Relaxed structures from a DFT study of the CsCl-type IrAl(110) / 7 atomic planes of N-terminated rock-salt TaN(111) / CsCl-type IrAl(110) junction

They can include metastable forms and reference structures, such as a clean host or a free molecule. Learned potentials proposed many of the starting structures, and made any amorphous part.

The stack (Al80Ir80N48Ta36), relaxed in r2SCAN under constraints:
244
Lattice="6.064 0 0 0 16.6742 0 0 0 41" pbc="T T F"
Al 0.072 0.676 6.5
Al 3.104 0.676 6.5
Ir 1.588 2.76 6.5
Ir 4.62 2.76 6.5
Al 0.072 4.844 6.5
Al 3.104 4.844 6.5
Ir 1.588 6.928 6.5
Ir 4.62 6.928 6.5
Al 0.072 9.013 6.5
Al 3.104 9.013 6.5
Ir 1.588 11.097 6.5
Ir 4.62 11.097 6.5
Al 0.072 13.181 6.5
Al 3.104 13.181 6.5
Ir 1.588 15.265 6.5
Ir 4.62 15.265 6.5
Ir 1.588 0.676 8.615
Ir 4.62 0.676 8.615
Al 0.072 2.76 8.615
Al 3.104 2.76 8.615
Ir 1.588 4.844 8.615
Ir 4.62 4.844 8.615
Al 0.072 6.928 8.615
Al 3.104 6.928 8.615
Ir 1.588 9.013 8.615
Ir 4.62 9.013 8.615
Al 0.072 11.097 8.615
Al 3.104 11.097 8.615
Ir 1.588 13.181 8.615
Ir 4.62 13.181 8.615
Al 0.072 15.265 8.615
Al 3.104 15.265 8.615
Al 0.066 0.685 10.729
Al 3.098 0.685 10.729
Ir 1.563 2.768 10.73
Ir 4.595 2.768 10.73
Ir 1.563 6.915 10.716
Ir 4.595 6.915 10.716
Al 0.068 9.005 10.705
Al 3.1 9.005 10.705
Ir 1.613 11.105 10.709
Ir 4.645 11.105 10.709
Al 0.105 13.19 10.732
Al 3.137 13.19 10.732
Ir 1.614 15.268 10.724
Ir 4.646 15.268 10.724
Al 0.041 4.841 10.757
Al 3.073 4.841 10.757
Ir 1.571 0.687 12.813
Ir 4.603 0.687 12.813
Ir 1.581 9.004 12.767
Ir 4.613 9.004 12.767
Al 0.15 11.105 12.819
Al 3.182 11.105 12.819
Ir 1.657 13.184 12.826
Ir 4.689 13.184 12.826
Al 3.019 2.782 12.896
Al 6.051 2.782 12.896
Ir 1.523 4.847 12.856
Ir 4.555 4.847 12.856
Al 3.024 6.905 12.866
Al 6.056 6.905 12.866
Al 0.167 15.264 12.861
Al 3.199 15.264 12.861
Ir 1.76 11.12 14.839
Ir 4.792 11.12 14.839
Ir 1.379 2.766 14.937
Ir 4.411 2.766 14.937
Ir 1.388 6.967 14.893
Ir 4.42 6.967 14.893
Ir 1.864 15.23 14.889
Ir 4.896 15.23 14.889
Al 3.014 0.726 15.037
Al 6.046 0.726 15.037
Al 0.005 9.003 14.971
Al 3.037 9.003 14.971
Al 0.291 13.185 15.101
Al 3.323 13.185 15.101
Al 2.887 4.873 15.29
Al 5.919 4.873 15.289
N 2.459 10.088 16.627
N 5.491 10.088 16.627
N 2.426 16.364 16.701
N 5.458 16.364 16.701
N 0.774 13.214 16.931
N 3.806 13.214 16.931
N 1.079 2.363 17.023
N 4.111 2.363 17.023
N 1.08 7.528 16.955
N 4.112 7.528 16.955
N 2.634 4.968 17.176
N 5.666 4.968 17.176
Ta 1.024 11.243 17.688
Ta 4.056 11.243 17.688
Ta 2.343 14.381 17.777
Ta 5.375 14.381 17.777
Ta 0.96 0.489 18.032
Ta 3.992 0.489 18.032
Ta 2.555 8.53 18.012
Ta 5.587 8.53 18.012
Ta 2.58 3.202 18.231
Ta 5.612 3.202 18.231
Ta 1.079 5.896 18.296
Ta 4.111 5.896 18.296
N 2.515 10.461 19.158
N 5.547 10.461 19.158
N 2.435 16.117 19.223
N 5.467 16.117 19.223
N 0.879 13.859 19.351
N 3.911 13.859 19.351
N 1.027 7.954 19.509
N 4.059 7.954 19.509
N 1.058 2.356 19.567
N 4.09 2.356 19.567
N 2.596 4.874 19.72
N 5.628 4.874 19.72
Ta 2.399 12.499 20.047
Ta 5.431 12.499 20.047
Ta 2.581 1.296 20.632
Ta 5.613 1.296 20.632
Ta 2.525 6.869 20.612
Ta 5.557 6.869 20.612
Ta 0.99 9.919 20.647
Ta 4.022 9.919 20.647
Ta 0.934 15.493 20.627
Ta 3.966 15.493 20.627
Ta 1.116 4.29 21.212
Ta 4.148 4.29 21.212
N 0.918 11.915 21.539
N 3.95 11.915 21.538
N 2.487 8.835 21.75
N 5.519 8.835 21.75
N 2.457 14.432 21.692
N 5.489 14.432 21.692
N 2.636 2.929 21.907
N 5.668 2.929 21.907
N 1.079 0.672 22.036
N 4.111 0.672 22.036
N 1 6.328 22.101
N 4.032 6.328 22.101
Ta 2.436 10.893 22.963
Ta 5.468 10.893 22.963
Ta 0.935 13.587 23.028
Ta 3.967 13.587 23.028
Ta 0.96 8.258 23.247
Ta 3.992 8.258 23.247
Ta 2.555 16.3 23.227
Ta 5.587 16.3 23.227
Ta 1.172 2.407 23.481
Ta 4.204 2.407 23.481
Ta 2.49 5.546 23.571
Ta 5.522 5.546 23.571
N 0.881 11.82 24.082
N 3.913 11.82 24.082
N 2.436 14.425 24.236
N 5.468 14.425 24.236
N 2.741 3.574 24.328
N 5.773 3.574 24.328
N 2.435 9.26 24.304
N 5.467 9.26 24.304
N 1.088 0.424 24.558
N 4.12 0.424 24.558
N 1.056 6.7 24.631
N 4.088 6.7 24.631
Al 0.628 11.916 25.969
Al 3.66 11.916 25.969
Al 0.192 3.603 26.158
Al 3.224 3.603 26.158
Al 0.501 16.062 26.222
Al 3.533 16.062 26.222
Al 0.478 7.785 26.287
Al 3.51 7.785 26.287
Ir 2.135 14.023 26.321
Ir 5.167 14.023 26.321
Ir 1.651 1.558 26.37
Ir 4.683 1.558 26.37
Ir 1.755 5.669 26.42
Ir 4.787 5.669 26.42
Ir 2.126 9.821 26.365
Ir 5.158 9.821 26.365
Al 0.315 1.524 28.398
Al 3.347 1.524 28.398
Ir 1.858 3.604 28.432
Ir 4.89 3.604 28.432
Al 0.333 5.683 28.44
Al 3.365 5.683 28.44
Al 0.491 9.883 28.393
Al 3.523 9.883 28.393
Ir 1.992 11.941 28.403
Ir 5.024 11.941 28.403
Al 0.495 14.007 28.363
Al 3.527 14.007 28.363
Ir 1.943 16.101 28.445
Ir 4.975 16.101 28.445
Ir 1.934 7.784 28.492
Ir 4.966 7.784 28.492
Ir 1.9 1.52 30.535
Ir 4.932 1.52 30.535
Al 0.378 3.598 30.527
Al 3.41 3.598 30.527
Ir 1.902 5.683 30.55
Ir 4.934 5.683 30.55
Ir 1.952 9.874 30.543
Ir 4.984 9.874 30.543
Al 0.442 11.948 30.502
Al 3.474 11.948 30.502
Ir 1.952 14.02 30.529
Ir 4.984 14.02 30.529
Al 0.417 16.103 30.529
Al 3.449 16.103 30.529
Al 0.415 7.783 30.554
Al 3.447 7.783 30.554
Al 0.411 1.522 32.644
Al 3.443 1.522 32.644
Ir 1.927 3.606 32.644
Ir 4.959 3.606 32.644
Al 0.411 5.691 32.644
Al 3.443 5.691 32.644
Ir 1.927 7.775 32.644
Ir 4.959 7.775 32.644
Al 0.411 9.859 32.644
Al 3.443 9.859 32.644
Ir 1.927 11.944 32.644
Ir 4.959 11.944 32.644
Al 0.411 14.028 32.644
Al 3.443 14.028 32.644
Ir 1.927 16.112 32.644
Ir 4.959 16.112 32.644
Ir 1.927 1.522 34.758
Ir 4.959 1.522 34.758
Al 0.411 3.606 34.758
Al 3.443 3.606 34.758
Ir 1.927 5.691 34.758
Ir 4.959 5.691 34.758
Al 0.411 7.775 34.758
Al 3.443 7.775 34.758
Ir 1.927 9.859 34.758
Ir 4.959 9.859 34.758
Al 0.411 11.944 34.758
Al 3.443 11.944 34.758
Ir 1.927 14.028 34.758
Ir 4.959 14.028 34.758
Al 0.411 16.112 34.758
Al 3.443 16.112 34.758

The stack (Al80Ir80N48Ta36), relaxed in r2SCAN under constraints:
244
Lattice="6.064 0 0 0 16.6742 0 0 0 41" pbc="T T F"
Al 0.072 1.219 5.09
Al 3.104 1.219 5.09
Ir 1.588 3.303 5.09
Ir 4.62 3.303 5.09
Al 0.072 5.387 5.09
Al 3.104 5.387 5.09
Ir 1.588 7.471 5.09
Ir 4.62 7.471 5.09
Al 0.072 9.556 5.09
Al 3.104 9.556 5.09
Ir 1.588 11.64 5.09
Ir 4.62 11.64 5.09
Al 0.072 13.724 5.09
Al 3.104 13.724 5.09
Ir 1.588 15.808 5.09
Ir 4.62 15.808 5.09
Ir 1.588 1.219 7.205
Ir 4.62 1.219 7.205
Al 0.072 3.303 7.205
Al 3.104 3.303 7.205
Ir 1.588 5.387 7.205
Ir 4.62 5.387 7.205
Al 0.072 7.471 7.205
Al 3.104 7.471 7.205
Ir 1.588 9.556 7.205
Ir 4.62 9.556 7.205
Al 0.072 11.64 7.205
Al 3.104 11.64 7.205
Ir 1.588 13.724 7.205
Ir 4.62 13.724 7.205
Al 0.072 15.808 7.205
Al 3.104 15.808 7.205
Al 0.072 1.239 9.304
Al 3.104 1.238 9.305
Ir 1.588 3.327 9.345
Ir 4.62 3.327 9.344
Al 0.072 5.401 9.347
Al 3.104 5.402 9.348
Ir 1.589 7.467 9.347
Ir 4.618 7.467 9.347
Al 0.072 9.531 9.303
Al 3.104 9.532 9.286
Ir 1.59 11.617 9.307
Ir 4.618 11.617 9.307
Al 0.072 13.713 9.269
Al 3.104 13.713 9.267
Ir 1.587 15.809 9.29
Ir 4.621 15.808 9.29
Ir 1.593 13.704 11.343
Ir 4.616 13.705 11.343
Ir 1.588 1.215 11.398
Ir 4.621 1.215 11.398
Ir 1.608 9.53 11.42
Ir 4.6 9.53 11.42
Al 0.072 11.623 11.416
Al 0.072 15.818 11.391
Al 3.104 15.819 11.39
Al 0.072 3.32 11.508
Al 3.104 3.318 11.506
Ir 1.59 5.421 11.497
Ir 4.617 5.421 11.497
Al 3.104 11.618 11.458
Al 0.072 7.446 11.551
Al 3.104 7.456 11.593
Al 0.072 9.534 13.369
Al 3.105 13.727 13.449
Al 0.072 13.763 13.437
Ir 1.594 15.759 13.489
Ir 4.616 15.76 13.489
Al 0.073 1.221 13.599
Al 3.105 1.218 13.597
Ir 1.592 3.284 13.57
Ir 4.618 3.285 13.569
Al 3.104 9.591 13.645
Ir 1.547 11.681 13.561
Ir 4.662 11.681 13.562
Al 0.072 5.343 13.729
Al 3.104 5.349 13.737
Ir 1.589 7.505 13.866
Ir 4.619 7.505 13.868
Ta 3.105 15.926 15.811
Ta 0.073 15.971 15.802
Ta 0.077 10.2 15.925
Ta 1.554 12.762 15.918
Ta 4.653 12.757 15.919
Ta 1.581 2.089 15.984
Ta 4.63 2.086 15.984
N 3.105 13.941 16.319
N 0.07 13.984 16.338
Ta 1.605 7.317 16.432
Ta 4.613 7.316 16.434
N 1.597 0.174 16.676
N 4.613 0.172 16.678
N 1.593 11.005 16.824
N 4.621 10.999 16.822
N 0.073 2.903 16.937
N 3.106 2.854 16.961
N 1.608 5.484 16.998
N 4.606 5.483 16.998
N 0.078 8.379 17.161
N 3.109 8.234 17.306
Ta 3.107 4.543 18.046
Ta 3.106 10.545 18.048
Ta 0.075 4.621 18.053
N 1.675 9.597 19.258
N 4.542 9.599 19.259
N 3.108 12.069 19.32
N 1.581 3.838 19.432
N 4.633 3.839 19.432
N 3.108 6.19 19.378
N 0.076 6.279 19.357
N 1.594 14.992 19.364
N 4.622 14.992 19.364
N 0.076 12.081 19.478
N 0.075 0.978 19.607
N 3.107 0.978 19.61
Ta 3.11 8.171 19.7
Ta 0.075 8.357 19.673
Ta 0.076 13.929 20.121
Ta 3.108 13.969 20.119
Ta 1.592 0.084 20.462
Ta 4.622 0.085 20.462
Ta 1.548 11.242 20.635
Ta 4.669 11.24 20.635
Ta 0.076 2.783 20.738
Ta 3.107 2.788 20.761
Ta 1.582 5.646 20.771
Ta 4.632 5.644 20.772
N 1.593 7.673 21.173
N 4.624 7.673 21.173
N 1.62 13.12 21.456
N 4.596 13.12 21.456
N 1.59 1.896 21.616
N 4.625 1.896 21.616
N 0.076 10.089 21.565
N 0.076 4.682 21.657
N 3.107 4.685 21.656
N 3.108 10.188 21.683
N 0.076 15.542 21.685
N 3.108 15.547 21.669
Ta 1.612 9.061 22.685
Ta 4.605 9.061 22.687
Ta 1.592 14.617 22.964
Ta 4.629 14.617 22.963
N 3.108 8.13 23.718
N 0.076 8.181 23.748
N 0.077 13.658 23.94
N 3.109 13.661 23.947
N 1.583 10.834 24.083
N 4.634 10.834 24.083
N 1.593 16.351 24.079
N 4.625 16.351 24.079
N 0.077 2.494 24.313
N 3.109 2.493 24.314
N 1.588 5.471 24.711
N 4.636 5.471 24.712
Ta 0.076 11.846 24.726
Ta 3.108 11.843 24.707
Ta 0.077 0.55 24.985
Ta 3.109 0.548 24.984
Ta 0.08 6.702 24.974
Ta 3.112 6.666 24.974
Ta 1.593 3.401 25.174
Ta 4.626 3.401 25.174
Ir 3.108 11.94 27.244
Ir 0.076 7.724 27.331
Ir 3.108 7.72 27.321
Al 1.592 9.834 27.258
Al 4.625 9.834 27.258
Ir 0.076 11.94 27.259
Al 1.592 14.058 27.26
Al 4.624 14.058 27.26
Al 1.593 1.503 27.358
Al 4.624 1.503 27.358
Ir 0.075 16.115 27.414
Ir 3.108 16.114 27.414
Ir 0.077 3.637 27.476
Ir 3.109 3.641 27.473
Al 1.589 5.665 27.471
Al 4.628 5.665 27.471
Al 1.594 11.932 29.419
Al 4.623 11.932 29.419
Al 1.593 7.787 29.463
Al 4.623 7.787 29.463
Ir 0.076 9.852 29.487
Ir 3.108 9.853 29.484
Ir 0.076 13.994 29.507
Ir 3.108 13.994 29.506
Al 1.592 16.082 29.473
Al 4.624 16.082 29.473
Ir 0.076 1.514 29.563
Ir 3.108 1.515 29.563
Al 1.593 3.59 29.564
Al 4.624 3.59 29.564
Ir 0.077 5.695 29.598
Ir 3.109 5.696 29.596
Al 1.592 1.495 31.649
Al 4.624 1.495 31.649
Ir 0.076 7.782 31.629
Ir 3.108 7.782 31.628
Al 1.592 9.857 31.616
Al 4.624 9.857 31.616
Ir 0.076 11.923 31.611
Ir 3.108 11.922 31.611
Al 1.592 14 31.616
Al 4.624 14 31.616
Ir 0.076 16.085 31.625
Ir 3.108 16.085 31.625
Ir 0.076 3.596 31.663
Ir 3.108 3.596 31.663
Al 1.593 5.696 31.67
Al 4.624 5.695 31.67
Ir 0.076 1.508 33.743
Ir 3.108 1.508 33.743
Al 1.592 3.592 33.743
Al 4.624 3.592 33.743
Ir 0.076 5.677 33.743
Ir 3.108 5.677 33.743
Al 1.592 7.761 33.743
Al 4.624 7.761 33.743
Ir 0.076 9.845 33.743
Ir 3.108 9.845 33.743
Al 1.592 11.929 33.743
Al 4.624 11.929 33.743
Ir 0.076 14.014 33.743
Ir 3.108 14.014 33.743
Al 1.592 16.098 33.743
Al 4.624 16.098 33.743
Al 1.592 1.508 35.857
Al 4.624 1.508 35.857
Ir 0.076 3.592 35.857
Ir 3.108 3.592 35.857
Al 1.592 5.677 35.857
Al 4.624 5.677 35.857
Ir 0.076 7.761 35.857
Ir 3.108 7.761 35.857
Al 1.592 9.845 35.857
Al 4.624 9.845 35.857
Ir 0.076 11.929 35.857
Ir 3.108 11.929 35.857
Al 1.592 14.014 35.857
Al 4.624 14.014 35.857
Ir 0.076 16.098 35.857
Ir 3.108 16.098 35.857

The stack (Al80Ir80N48Ta36), relaxed in r2SCAN under constraints:
244
Lattice="6.064 0 0 0 16.6742 0 0 0 41" pbc="T T F"
Al 0.072 1.219 5.09
Al 3.104 1.219 5.09
Ir 1.588 3.303 5.09
Ir 4.62 3.303 5.09
Al 0.072 5.387 5.09
Al 3.104 5.387 5.09
Ir 1.588 7.471 5.09
Ir 4.62 7.471 5.09
Al 0.072 9.556 5.09
Al 3.104 9.556 5.09
Ir 1.588 11.64 5.09
Ir 4.62 11.64 5.09
Al 0.072 13.724 5.09
Al 3.104 13.724 5.09
Ir 1.588 15.808 5.09
Ir 4.62 15.808 5.09
Ir 1.588 1.219 7.205
Ir 4.62 1.219 7.205
Al 0.072 3.303 7.205
Al 3.104 3.303 7.205
Ir 1.588 5.387 7.205
Ir 4.62 5.387 7.205
Al 0.072 7.471 7.205
Al 3.104 7.471 7.205
Ir 1.588 9.556 7.205
Ir 4.62 9.556 7.205
Al 0.072 11.64 7.205
Al 3.104 11.64 7.205
Ir 1.588 13.724 7.205
Ir 4.62 13.724 7.205
Al 0.072 15.808 7.205
Al 3.104 15.808 7.205
Al 0.072 1.233 9.302
Al 3.104 1.233 9.302
Ir 1.588 3.314 9.325
Ir 4.62 3.314 9.324
Al 0.072 5.397 9.333
Al 3.104 5.397 9.333
Ir 1.588 7.475 9.334
Ir 4.62 7.475 9.334
Al 0.072 9.545 9.329
Al 3.104 9.545 9.329
Ir 1.588 11.623 9.318
Ir 4.62 11.624 9.317
Al 0.072 13.71 9.278
Al 3.103 13.71 9.278
Ir 1.588 15.81 9.287
Ir 4.62 15.81 9.286
Ir 4.619 13.717 11.349
Ir 1.588 1.215 11.394
Ir 4.62 1.216 11.393
Ir 1.588 5.401 11.443
Ir 4.62 5.4 11.441
Ir 4.62 9.549 11.45
Ir 1.587 13.716 11.351
Al 0.072 15.814 11.39
Al 3.103 15.814 11.39
Al 0.072 3.32 11.483
Al 3.105 3.32 11.483
Al 0.074 7.468 11.519
Al 3.102 7.468 11.519
Ir 1.588 9.549 11.453
Al 0.071 11.618 11.477
Al 3.105 11.618 11.477
Al 0.064 13.741 13.478
Al 3.11 13.741 13.478
Ir 1.587 15.769 13.489
Ir 4.619 15.776 13.485
Al 0.072 1.232 13.596
Al 3.104 1.232 13.596
Ir 1.589 3.285 13.554
Ir 4.621 3.286 13.555
Ir 1.588 11.686 13.593
Ir 4.62 11.679 13.593
Al 0.072 5.347 13.694
Al 3.105 5.347 13.694
Ir 1.588 7.459 13.679
Ir 4.62 7.458 13.659
Al 0.071 9.57 13.687
Al 3.104 9.57 13.687
Ta 0.07 15.998 15.798
Ta 3.103 15.998 15.799
Ta 1.587 2.269 16.023
Ta 4.619 2.269 16.026
Ta 1.585 12.739 15.953
Ta 4.617 12.7 15.98
Ta 1.587 7.59 16.216
Ta 4.619 7.576 16.189
N 0.062 13.943 16.252
N 3.108 13.943 16.252
N 1.587 0.28 16.607
N 4.619 0.279 16.611
N 0.055 8.609 16.783
N 3.119 8.608 16.783
N 0.072 3.113 16.906
N 3.101 3.113 16.906
N 1.587 5.807 17.049
N 4.619 5.792 17.043
N 1.587 11.235 17.111
N 4.619 11.201 17.122
Ta 0.07 4.933 18.102
Ta 3.104 4.932 18.103
Ta 0.104 10.315 18.206
Ta 3.069 10.315 18.206
N 1.587 9.187 19.199
N 1.587 3.946 19.32
N 4.619 3.926 19.322
N 1.587 14.827 19.276
N 4.619 14.853 19.326
N 0.074 0.92 19.382
N 3.1 0.92 19.382
N 4.619 9.382 19.378
N 0.026 11.924 19.545
N 3.148 11.924 19.545
N 0.044 6.378 19.566
N 3.13 6.378 19.566
Ta 0.098 13.883 20.121
Ta 3.076 13.884 20.12
Ta 4.619 0.077 20.244
Ta 1.587 0.139 20.313
Ta 0.057 2.822 20.545
Ta 3.117 2.822 20.545
Ta 0.145 8.395 20.486
Ta 3.029 8.395 20.486
Ta 1.587 10.949 20.695
Ta 1.587 5.62 20.914
Ta 4.619 5.665 20.909
Ta 4.619 11.324 20.924
N 1.587 1.861 21.396
N 4.619 1.865 21.391
N 0.059 4.525 21.627
N 3.115 4.525 21.627
N 1.587 7.45 21.588
N 1.587 13.14 21.55
N 4.619 13.152 21.577
N 0.075 15.602 21.563
N 3.099 15.602 21.563
N 4.619 7.5 21.76
N 3.206 10.103 21.801
N 6.031 10.103 21.801
Ta 1.587 14.645 22.8
Ta 4.619 14.817 22.902
Ta 4.619 9.043 23.011
N 0.054 13.982 23.968
N 3.12 13.981 23.968
N 4.621 16.569 24.046
N 1.589 16.58 24.077
N 0.063 8.399 24.206
N 3.11 8.399 24.206
N 1.586 5.542 24.273
N 4.618 5.504 24.272
N 0.081 2.66 24.47
N 3.094 2.66 24.47
N 4.619 11.253 24.543
N 1.587 11.141 24.674
Ta 0.078 0.732 24.897
Ta 3.098 0.732 24.898
Ta 0.059 12.333 25.001
Ta 3.114 12.332 25.001
Ta 1.587 3.835 25.107
Ta 4.619 3.796 25.105
Ta 0.047 6.639 25.098
Ta 3.124 6.638 25.097
Ta 1.587 9.196 25.152
Ir 0.068 0.361 27.433
Ir 3.09 0.361 27.433
Ir 0.072 4.547 27.401
Ir 3.099 4.547 27.401
Al 4.615 10.764 27.393
Al 1.581 14.957 27.383
Al 4.613 14.976 27.381
Al 1.584 6.672 27.467
Al 4.616 6.716 27.473
Ir 0.122 8.762 27.494
Ir 3.044 8.763 27.493
Ir 0.043 12.896 27.459
Ir 3.121 12.896 27.46
Al 1.581 2.422 27.58
Al 4.614 2.416 27.582
Al 1.581 10.86 27.564
Al 1.58 0.348 29.577
Al 4.613 0.348 29.574
Ir 0.065 2.46 29.646
Ir 3.098 2.46 29.646
Al 1.583 4.549 29.574
Al 4.615 4.548 29.569
Ir 0.062 6.607 29.622
Ir 3.104 6.608 29.621
Al 1.582 8.718 29.571
Al 4.615 8.721 29.567
Al 1.581 12.895 29.583
Al 4.613 12.889 29.589
Ir 0.065 14.964 29.626
Ir 3.097 14.964 29.627
Ir 0.053 10.811 29.652
Ir 3.11 10.811 29.652
Ir 0.065 0.38 31.725
Ir 3.097 0.38 31.725
Ir 0.067 4.542 31.727
Ir 3.097 4.542 31.727
Al 1.582 6.626 31.737
Al 4.614 6.626 31.739
Ir 0.066 8.704 31.718
Ir 3.098 8.704 31.718
Al 1.582 10.797 31.738
Ir 0.066 12.884 31.734
Ir 3.097 12.884 31.734
Al 1.581 14.967 31.733
Al 4.613 14.966 31.732
Al 1.582 2.461 31.759
Al 4.614 2.461 31.759
Al 4.614 10.797 31.752
Al 1.582 0.376 33.842
Al 4.614 0.376 33.842
Ir 0.066 2.46 33.842
Ir 3.098 2.46 33.842
Al 1.582 4.544 33.842
Al 4.614 4.544 33.842
Ir 0.066 6.629 33.842
Ir 3.098 6.629 33.842
Al 1.582 8.713 33.842
Al 4.614 8.713 33.842
Ir 0.066 10.797 33.842
Ir 3.098 10.797 33.842
Al 1.582 12.881 33.842
Al 4.614 12.881 33.842
Ir 0.066 14.966 33.842
Ir 3.098 14.966 33.842
Ir 0.066 0.376 35.956
Ir 3.098 0.376 35.956
Al 1.582 2.46 35.956
Al 4.614 2.46 35.956
Ir 0.066 4.544 35.956
Ir 3.098 4.544 35.956
Al 1.582 6.629 35.956
Al 4.614 6.629 35.956
Ir 0.066 8.713 35.956
Ir 3.098 8.713 35.956
Al 1.582 10.797 35.956
Al 4.614 10.797 35.956
Ir 0.066 12.881 35.956
Ir 3.098 12.881 35.956
Al 1.582 14.966 35.956
Al 4.614 14.966 35.956
